{"formula": "ZrSSe (Se-Zr-S from the bottom) on SnSe2 bilayer sliding from AbC AbC to AbC BcA stacking", "case": "site letters run upward, cations lowercase and anions uppercase, layers constrained to equal in-plane lattice constants", "xc": "optB86b-vdW", "remark": "not checked against measurements; sensitive to the choice of valence shells", "E_bind in the AbC AbC stacking [meV Å⁻²]": 22.01, "sliding barrier out of AbC AbC stacking [meV per unit cell]": 27.05, "ΔE_b/A for sliding out of AbC AbC stacking [meV Å⁻²]": 2.202, "ΔE_slide out of AbC BcA stacking [meV per unit cell]": 7.06, "peak shear stress τ_max, sliding from the AbC AbC stacking [MPa]": 424}
{"formula": "SnSSe/SnSe2 stack with the upper layer slid 7/12 of the long diagonal away from AbC CaB stacking, SnSSe uppermost in S-Sn-Se order from the bottom", "case": "commensurate cell strained to a common lattice, A/B/C lettering from the lowest plane up, upper case for anions, AbC AbC at a shift of 1/3", "xc": "r²SCAN+rVV10", "remark": "not checked against measurements", "ΔE_stack vs. AbC AbC [meV per unit cell]": 23.21, "interlayer spacing d (between the facing atomic planes) [Å]": 3.221, "dipole potential step (upper vacuum relative to lower vacuum) [mV]": 268.2}
{"formula": "gallium-doped wurtzite ZnO (12.5% of the cation sites) with 6.25% compensating cation vacancies", "case": "fully relaxed, one Zn39Ga6O48 SQS, uniform switching through the layered hexagonal (P6_3/mmc) structure", "xc": "DFT-PBEsol", "remark": "not checked against measurements", "switching barrier E_b [meV per formula unit]": 76.1, "energy difference between the reversed and initial states at fixed dopant positions [meV per formula unit]": 6.8}
{"formula": "SiH3Cl* → SiH3* + Cl* over Si-terminated NbSi2(10-12) in the presence of 7.8 CH3O per nm²", "case": "lateral cell area: 1.53 nm²", "xc": "rev-vdW-DF2", "remark": "the saddle has no imaginary mode on a rigid slab; the surface itself rearranges; the layer rearranges into a higher form than its reference, and a lower one may exist; the barrier may be too low, as DFT didn't follow the whole path", "Si-Cl bond length in the transition state (breaking bond) [Å]": 3.04, "net charge on the adsorbate at the saddle point (Bader partitioning) [e]": -1.02, "zero-point energy contribution to the forward activation barrier [eV]": -0.02}
{"formula": "gaseous CoCl2(thf)", "case": "name: dichloro(tetrahydrofuran)cobalt", "xc": "ωB97X-D3(BJ)", "ZPE [eV]": 3.322}
{"formula": "surface reaction WF6_ad → WF5_ad + F_ad on Si-terminated WSi2(112) (tetragonal phase) in the presence of 6.4 coadsorbed Cl per nm²", "case": "lateral cell area: 1.24 nm²", "xc": "RPBE//rev-vdW-DF2", "remark": "the surface itself rearranges; the layer has a lower arrangement that the search missed; may include a further rebuilding of the surface; the reactant is unbound in this method, so this means little", "activation energy (E_a) relative to the adsorbed reactant state [eV]": 0.63}
{"formula": "the reaction AlCl3* → AlCl2* + Cl* on Al-terminated Al3Ta(110) precovered with 7.2 Br per nm²", "case": "1.4 nm² cell", "xc": "RPBE//rev-vdW-DF2", "remark": "the layer has a lower arrangement that the search missed; the surface itself rearranges; may include a further rebuilding of the surface; any barrier to entering the layer is left out", "transition-state energy relative to the gas-phase reactant [eV]": 0.86}
{"formula": "Co_4 on θ-TaN(0001) terminated by 1 ML NH at the next N sites", "case": "no reaction with the surface", "xc": "DFT-PBEsol", "remark": "the same calculation in r2SCAN+rVV10 missed its lab check; rests on an intact structure that is metastable against reacting with the surface; an idealized termination", "heaped or upright form energy, taken relative to the flat-lying form [eV]": -0.02}
{"formula": "ScF3(100) at its fivefold site", "case": "reaction Sc(SCH3)* + F* + CH3SH(g) → Sc(SCH3)2* + HF(g) at a top Sc atom (originally bonded to 5 F), A = 1.62 nm² per surface cell", "xc": "RPBE//r²SCAN+rVV10", "remark": "not checked against measurements; a state may be metastable; includes a rearrangement of the surface", "reaction energy of ligand uptake [eV]": 1.63}
{"formula": "amorphous In-Ga-Zn oxide (In:Ga:Zn = 2:1:3)", "case": "O atom (bonded to 1 In and 2 Zn; 3.35 Å from the defect) at an O vacancy (charge 0; the missing O was bonded to 3 In; nearest metals In at 1.9 Å, In at 2.0 Å, In at 2.6 Å, Ga at 2.7 Å and Ga at 3.2 Å)", "xc": "HSE06 on r²SCAN geometries", "remark": "such values missed their lab check; a learned potential made the glass", "¹⁷O C_Q [MHz]": 4.12}
{"formula": "amorphous Ga-Zn oxide (Ga:Zn = 2:1)", "case": "O atom (bonded to 2 Ga and 1 Zn at 1.81 to 2.00 Å), defect-free, quenched sample 7", "xc": "DFT-r2SCAN", "remark": "such values missed their lab check; a learned potential made the glass", "¹⁷O C_Q [MHz]": 5.69, "electric field gradient asymmetry parameter": 0.58}
{"formula": "amorphous In-Ga oxide (In:Ga = 2:1)", "case": "In atom (bonded to 6 O; 2.98 Å from the defect) at an O vacancy holding one H (charge +1; as H on metal; the missing O was bonded to 4 In; nearest metals In at 2.0 Å, In at 2.3 Å, In at 2.4 Å, In at 2.5 Å and In at 3.3 Å)", "xc": "HSE06 on r²SCAN geometries", "remark": "such values missed their lab check, which had only other elements; a learned potential made the glass; includes a lasting rearrangement of the glass", "¹¹⁵In NMR quadrupolar coupling parameter C_Q [MHz]": 199}